According to PBEsol with a finer k-mesh on r2SCAN+rVV10 geometries, a SrRuO3/t-PbTiO3 (P4mm)/SrRuO3 (001) junction with SrO-terminated electrodes at zero bias (short circuit) (17 cation planes thick, ending in TiO2, cubic perovskite SrRuO3 strained to fit the film, abrupt single-domain model, with Sn in place of all the outermost cations at its top interface, polarized toward the top interface) (remark: the same calculation in HSE06 missed its lab check; sensitive to spin; a band edge is near the Fermi level in r2SCAN+rVV10, so carriers may spill into the film) has an n-type SBH (polarization away from the interface) of 1.00 eV, an electron barrier Φ_e at the interface with positive bound polarization charge of -0.11 eV, a hole Schottky barrier height with polarization pointing away from the interface of 0.55 eV and a hole barrier height for polarization directed toward the interface of 1.66 eV.
According to r2SCAN+rVV10, a short-circuited W(110)/Hf0.5Zr0.5O2(001)/W(110) capacitor with a polar Pca2_1 film (8 cation layers thick, ordered alloy, bcc W strained to match the film, abrupt interfaces, single domain, polarization relative to cubic fluorite, 1/6 extra O per outermost cation at the top interface, P pointing toward that interface) (remark: the same calculation in HSE06 missed its lab check) has an n-type SBH (polarization away from the interface) of 1.62 eV, an electron barrier Φ_e at the interface with positive bound polarization charge of 1.88 eV, a hole Schottky barrier height with polarization pointing away from the interface of 3.00 eV and a hole barrier height for polarization directed toward the interface of 2.74 eV.
At the TASK on r2SCAN+rVV10 geometries level, a short-circuited Ru(0001)/Hf0.5Zr0.5O2(111)/Ru(0001) capacitor with a polar Pca2_1 film (d = 6 cation planes, ordered cation sublattice, hcp Ru strained to be commensurate with the film, one domain, abrupt junctions, P referred to the cubic fluorite parent phase) (remark: the same calculation in HSE06 missed its lab check) shows an n-type SBH (polarization away from the interface) of 2.18 eV, an electron barrier Φ_e at the interface with positive bound polarization charge of 2.40 eV, a hole Schottky barrier height with polarization pointing away from the interface of 3.13 eV and a hole barrier height for polarization directed toward the interface of 2.91 eV.
At the HSE06 band edges on the r2SCAN+rVV10 line-up level, a SrRuO3/t-BaTiO3 (P4mm)/SrRuO3 (001) junction with SrO-terminated electrodes at zero bias (short circuit) (17 cation planes thick, ending in TiO2, cubic perovskite SrRuO3 strained to fit the film, abrupt single-domain model, with Hf in place of all the outermost cations at its top interface, polarized toward the top interface) (remark: this method missed its lab check) shows an n-type SBH (polarization away from the interface) of 1.52 eV, an electron barrier Φ_e at the interface with positive bound polarization charge of 0.81 eV, a hole Schottky barrier height with polarization pointing away from the interface of 1.79 eV and a hole barrier height for polarization directed toward the interface of 2.50 eV.